## tetragonal In$_8$MgCa$_2$ (No. 123)
DFT (r2SCAN) results
⟨V$_{Bader}$⟩(Ca): 14.7 Å3
⟨V$_{Bader}$⟩(Mg): 6.9 Å3
⟨V$_{Bader}$⟩(In): 31.4 Å3

## rhombohedral Co$_8$FeHf$_3$ (No. 160)
DFT (r2SCAN) results
⟨V$_{Bader}$⟩(Hf): 13.3 Å3
⟨V$_{Bader}$⟩(Fe): 13.2 Å3
⟨V$_{Bader}$⟩(Co): 13.1 Å3

## tetragonal Al$_4$GaPd$_3$La$_2$ (No. 115)
DFT (r2SCAN) results
⟨V$_{Bader}$⟩(La): 22.3 Å3
⟨V$_{Bader}$⟩(Pd): 29.4 Å3
⟨V$_{Bader}$⟩(Ga): 23.6 Å3
⟨V$_{Bader}$⟩(Al): 10.7 Å3

## orthorhombic MoTi (No. 38)
DFT (r2SCAN) results
⟨V$_{Bader}$⟩(Ti): 11.6 Å3
⟨V$_{Bader}$⟩(Mo): 20.2 Å3

## monoclinic Al$_2$Si$_2$O$_9$H$_4$ (No. 9)
r2SCAN+rVV10 results
⟨V$_{Bader}$⟩(Al): 3.2 Å3
⟨V$_{Bader}$⟩(H): 2.4 Å3
⟨V$_{Bader}$⟩(Si): 2.7 Å3
⟨V$_{Bader}$⟩(O): 15.4 Å3

## monoclinic Ni$_3$SbP$_4$O$_{16}$ (No. 6)
r2SCAN+U results
⟨V$_{Bader}$⟩(Ni): 8.8 Å3
⟨V$_{Bader}$⟩(Sb): 9.1 Å3
⟨V$_{Bader}$⟩(P): 2.8 Å3
⟨V$_{Bader}$⟩(O): 13.7 Å3

## orthorhombic Zn$_4$Ca$_3$Si$_4$ (No. 71)
DFT (r2SCAN) results
⟨V$_{Bader}$⟩(Ca): 14.0 Å3
⟨V$_{Bader}$⟩(Zn): 18.4 Å3
⟨V$_{Bader}$⟩(Si): 24.7 Å3

## monoclinic Sc$_2$Se$_3$ (No. 12)
DFT (r2SCAN) results
⟨V$_{Bader}$⟩(Sc): 10.7 Å3
⟨V$_{Bader}$⟩(Se): 33.2 Å3

## rhombohedral Fe$_8$MoHf$_3$ (No. 160)
DFT (r2SCAN) results
⟨V$_{Bader}$⟩(Hf): 13.9 Å3
⟨V$_{Bader}$⟩(Mo): 17.8 Å3
⟨V$_{Bader}$⟩(Fe): 13.7 Å3

## orthorhombic TlOBr (No. 59)
r2SCAN+rVV10 results
⟨V$_{Bader}$⟩(Tl): 17.9 Å3
⟨V$_{Bader}$⟩(Br): 36.8 Å3
⟨V$_{Bader}$⟩(O): 13.8 Å3

## Y12Pd5In (Immm)
DFT (r2SCAN) results
⟨V$_{Bader}$⟩(Y): 21.9 Å3
⟨V$_{Bader}$⟩(Pd): 33.3 Å3
⟨V$_{Bader}$⟩(In): 47.9 Å3

## C12H18N4O2 (C2/c)
r2SCAN+rVV10 results
⟨V$_{Bader}$⟩(C): 8.5 Å3
⟨V$_{Bader}$⟩(H): 5.6 Å3
⟨V$_{Bader}$⟩(O): 16.3 Å3
⟨V$_{Bader}$⟩(N): 13.1 Å3

## CoNa2Si4O10 (P-1)
r2SCAN+U results
⟨V$_{Bader}$⟩(Na): 9.0 Å3
⟨V$_{Bader}$⟩(Co): 11.4 Å3
⟨V$_{Bader}$⟩(Si): 2.8 Å3
⟨V$_{Bader}$⟩(O): 17.2 Å3

## NbWMo4 (Cmmm)
DFT (r2SCAN) results
⟨V$_{Bader}$⟩(Nb): 14.0 Å3
⟨V$_{Bader}$⟩(W): 17.8 Å3
⟨V$_{Bader}$⟩(Mo): 16.1 Å3

## monoclinic TaLa$_2$N$_3$ (No. 15)
DFT (r2SCAN) results
⟨V$_{Bader}$⟩(La): 20.2 Å3
⟨V$_{Bader}$⟩(Ta): 13.8 Å3
⟨V$_{Bader}$⟩(N): 15.1 Å3

## tetragonal La$_5$CO$_4$ (No. 87)
DFT (r2SCAN) results
⟨V$_{Bader}$⟩(La): 20.9 Å3
⟨V$_{Bader}$⟩(C): 18.3 Å3
⟨V$_{Bader}$⟩(O): 13.9 Å3